Q: What does rev-vdW-DF2 give for the reaction Rh(C2H4)2(Cp)* → Rh(C2H4)2* + (Cp)* on Rh(111) precovered with 12.7 H per nm² (1.57 nm² cell) (remark: DFT didn't follow the whole path; the saddle is mainly another motion than the bond's breaking)?
A: The breaking Rh-C bond distance at the TS is 2.28 Å, the magnitude of the TS imaginary frequency with the slab atoms held fixed is 91 cm⁻¹, the net adsorbate charge at the transition state from Bader analysis is 0.12 e and the ΔZPE‡ (forward) is -0.08 eV.